DFT results

Compound  Case  Theory  Remark  E$_{vac}$ − E$_{VBM}$(bulk) averaged over both surfaces [eV]
free-standing Hf$_{0.5}$Zr$_{0.5}$O$_{2}$ slab (parent phase: monoclinic P21/c, orientation: (100), cation layers: 6)  ordered in alternate Hf and Zr planes, both in-plane lattice constants strained by +3%, zero adsorbate coverage  r2SCAN+rVV10  the same calculation in HSE06 missed its lab check; the k-mesh can miss a band edge  7.82